Simulation summary

Within r2SCAN, intermetallic La2Pt4GaAl (No. 164) is found to have a La 5d contribution to N(EF) in states per eV per La atom of 0.49, a La 4f contribution to N(EF) in states per eV per La atom of 0.078, a Pt 5d contribution to N(EF) in states per eV per Pt atom of 0.15, a Ga 4s contribution to N(EF) in states per eV per Ga atom of 0.055, a Ga 4p contribution to N(EF) in states per eV per Ga atom of 0.51 and an Al 3p contribution to N(EF) in states per eV per Al atom of 0.54.

intermetallic La2Pt4Al3Sn (No. 115) was studied in r2SCAN, where its La 5d contribution to N(EF) in states per eV per La atom equals 0.73, its La 4f contribution to N(EF) in states per eV per La atom equals 0.083, its Pt 5d contribution to N(EF) in states per eV per Pt atom equals 0.26, its Al 3p contribution to N(EF) in states per eV per Al atom equals 0.50, its Sn 5s contribution to N(EF) in states per eV per Sn atom equals 0.019 and its Sn 5p contribution to N(EF) in states per eV per Sn atom equals 0.29.

YMgAgAl (F-43m) was studied in r2SCAN, where its Y 4d contribution to N(EF) in states per eV per Y atom equals 0.61, its Ag 4d contribution to N(EF) in states per eV per Ag atom equals 0.045 and its Al 3p contribution to N(EF) in states per eV per Al atom equals 0.37.

intermetallic RhIrPt14 (No. 38) was studied in r2SCAN, where its Rh 4d contribution to N(EF) in states per eV per Rh atom equals 1.87, its Ir 5d contribution to N(EF) in states per eV per Ir atom equals 1.92 and its Pt 5d contribution to N(EF) in states per eV per Pt atom equals 1.46.

Within r2SCAN+U, Mn2CrO6 (P-31m) is found to have a Mn 3d contribution to N(EF) in states per eV per Mn atom of 0.068, a Cr 3d contribution to N(EF) in states per eV per Cr atom of 0.57 and an O 2p contribution to N(EF) in states per eV per O atom of 0.25.

Within r2SCAN, HfFeRhGa (F-43m) is found to have a Hf 5d contribution to N(EF) in states per eV per Hf atom of 0.052, a Fe 3d contribution to N(EF) in states per eV per Fe atom of 0.13, a Rh 4d contribution to N(EF) in states per eV per Rh atom of 0.12, a Ga 4s contribution to N(EF) in states per eV per Ga atom of 0.002 and a Ga 4p contribution to N(EF) in states per eV per Ga atom of 0.053.

intermetallic ScPdSn (No. 189) was studied in r2SCAN, where its Sc 3d contribution to N(EF) in states per eV per Sc atom equals 0.38, its Pd 4d contribution to N(EF) in states per eV per Pd atom equals 0.12, its Sn 5s contribution to N(EF) in states per eV per Sn atom equals 0.041 and its Sn 5p contribution to N(EF) in states per eV per Sn atom equals 0.17.

PS2Se3Sn6 (No. 12) was studied in r2SCAN+rVV10, where its Sn 5s contribution to N(EF) in states per eV per Sn atom equals 0.14, its Sn 5p contribution to N(EF) in states per eV per Sn atom equals 0.13, its P 3p contribution to N(EF) in states per eV per P atom equals 0.38, its Se 4p contribution to N(EF) in states per eV per Se atom equals 0.23 and its S 3p contribution to N(EF) in states per eV per S atom equals 0.18.

Within r2SCAN, CNbPTi (No. 164) is found to have a Ti 3d contribution to N(EF) in states per eV per Ti atom of 0.44, a Nb 4d contribution to N(EF) in states per eV per Nb atom of 0.27, a C 2p contribution to N(EF) in states per eV per C atom of 0.035 and a P 3p contribution to N(EF) in states per eV per P atom of 0.068.

ScNiPd (C2/m) was studied in r2SCAN, where its Sc 3d contribution to N(EF) in states per eV per Sc atom equals 0.48, its Ni 3d contribution to N(EF) in states per eV per Ni atom equals 0.25 and its Pd 4d contribution to N(EF) in states per eV per Pd atom equals 0.12.

Within r2SCAN, the magnesium nickel rhodium nitride MgNiRh2N (No. 123) is found to have a Ni 3d contribution to N(EF) in states per eV per Ni atom of 0.65, a Rh 4d contribution to N(EF) in states per eV per Rh atom of 0.82 and a N 2p contribution to N(EF) in states per eV per N atom of 0.52.

Within r2SCAN, the calcium copper germanide CaCu4Ge2 (No. 166) is found to have a Ca 3d contribution to N(EF) in states per eV per Ca atom of 0.19, a Cu 3d contribution to N(EF) in states per eV per Cu atom of 0.12, a Ge 4s contribution to N(EF) in states per eV per Ge atom of 0.027 and a Ge 4p contribution to N(EF) in states per eV per Ge atom of 0.48.

Co5PdSe8 (F-43m) was studied in r2SCAN, where its Co 3d contribution to N(EF) in states per eV per Co atom equals 0.43, its Pd 4d contribution to N(EF) in states per eV per Pd atom equals 0.62 and its Se 4p contribution to N(EF) in states per eV per Se atom equals 0.30.

Pd3Be (Cmcm) was studied in r2SCAN, where its Pd 4d contribution to N(EF) in states per eV per Pd atom equals 0.27.

Sc2FeRh5B2 (P4/mbm) was studied in r2SCAN, where its Sc 3d contribution to N(EF) in states per eV per Sc atom equals 0.24, its Fe 3d contribution to N(EF) in states per eV per Fe atom equals 0.53, its Rh 4d contribution to N(EF) in states per eV per Rh atom equals 0.21 and its B 2p contribution to N(EF) in states per eV per B atom equals 0.14.

LaNiCu2Zn (Imm2) was studied in r2SCAN, where its La 5d contribution to N(EF) in states per eV per La atom equals 0.74, its La 4f contribution to N(EF) in states per eV per La atom equals 0.087, its Ni 3d contribution to N(EF) in states per eV per Ni atom equals 0.48, its Cu 3d contribution to N(EF) in states per eV per Cu atom equals 0.10 and its Zn 3d contribution to N(EF) in states per eV per Zn atom equals 0.009.

Within r2SCAN+rVV10, Fr3Sn2Br9 (P-3m1) is found to have a Sn 5s contribution to N(EF) in states per eV per Sn atom of 0.057, a Sn 5p contribution to N(EF) in states per eV per Sn atom of 0.012 and a Br 4p contribution to N(EF) in states per eV per Br atom of 0.021.

Within r2SCAN, intermetallic Hf4MoPd3 (No. 123) is found to have a Hf 5d contribution to N(EF) in states per eV per Hf atom of 0.94, a Mo 4d contribution to N(EF) in states per eV per Mo atom of 0.99 and a Pd 4d contribution to N(EF) in states per eV per Pd atom of 0.29.

Within r2SCAN+rVV10, AsSb2Te3Y6 (No. 12) is found to have an Y 4d contribution to N(EF) in states per eV per Y atom of 0.57, a Sb 5s contribution to N(EF) in states per eV per Sb atom of 0.004, a Sb 5p contribution to N(EF) in states per eV per Sb atom of 0.077, an As 4s contribution to N(EF) in states per eV per As atom of 0.003, an As 4p contribution to N(EF) in states per eV per As atom of 0.038 and a Te 5s contribution to N(EF) in states per eV per Te atom of 0.003.

intermetallic Pa3Ru2RhGa3 (No. 189) was studied in r2SCAN, where its Pa 6d contribution to N(EF) in states per eV per Pa atom equals 0.43, its Pa 5f contribution to N(EF) in states per eV per Pa atom equals 0.97, its Ru 4d contribution to N(EF) in states per eV per Ru atom equals 0.34, its Rh 4d contribution to N(EF) in states per eV per Rh atom equals 0.21, its Ga 4s contribution to N(EF) in states per eV per Ga atom equals 0.021 and its Ga 4p contribution to N(EF) in states per eV per Ga atom equals 0.27.

Within r2SCAN, W5SiB2 (I4/mcm) is found to have a W 5d contribution to N(EF) in states per eV per W atom of 0.66, a Si 3p contribution to N(EF) in states per eV per Si atom of 0.080 and a B 2p contribution to N(EF) in states per eV per B atom of 0.11.

the lanthanum tin germanide LaSnGe (No. 63) was studied in r2SCAN, where its La 5d contribution to N(EF) in states per eV per La atom equals 0.55, its La 4f contribution to N(EF) in states per eV per La atom equals 0.070, its Sn 5s contribution to N(EF) in states per eV per Sn atom equals 0.034, its Sn 5p contribution to N(EF) in states per eV per Sn atom equals 0.50, its Ge 4s contribution to N(EF) in states per eV per Ge atom equals 0.008 and its Ge 4p contribution to N(EF) in states per eV per Ge atom equals 0.19.

Within r2SCAN, intermetallic Sc6MnRu5 (No. 71) is found to have a Sc 3d contribution to N(EF) in states per eV per Sc atom of 0.51, a Mn 3d contribution to N(EF) in states per eV per Mn atom of 0.44 and a Ru 4d contribution to N(EF) in states per eV per Ru atom of 0.36.

the nickel silicide Ni8Si (No. 139) was studied in r2SCAN, where its Ni 3d contribution to N(EF) in states per eV per Ni atom equals 0.80 and its Si 3p contribution to N(EF) in states per eV per Si atom equals 0.21.